When CsTe2O6 (space group R-3m) is calculated with PBE, the net magnetic moment μ is 0.0 μB per atom.

In experiments on NbN (phase not stated), the formation enthalpy is -56.2 kcal/mol (298 K) and the cohesive energy is 7.51 eV per atom. We ran the RPA on formation and cohesion (on PBE's orbitals) on WC-type NbN (space group P-6m2) and found that its random-phase-approximation (RPA) formation energy is -1.22 eV atom⁻¹ and its RPA cohesive energy is 7.02 eV atom⁻¹.

When full-Heusler Mn2TiSi is calculated with r2SCAN, the maximum magnetic moment on an individual atom is 1.33 Bohr magnetons, the net magnetization is 0.49 T and the Fermi-level spin polarization magnitude is 100 %.

We ran HSE06 on YAc2GaO6 (space group R-3) and found that its net magnetic moment μ is 0.0 μB per atom.